We ran r2SCAN+rVV10 on NiZr6Br15 [Im-3m, No. 229] and found that its mean net atomic charge of Ni from Bader analysis is -2.22 e, its mean net atomic charge of Zr from Bader analysis is 1.94 e and its mean net atomic charge of Br from Bader analysis is -0.63 e.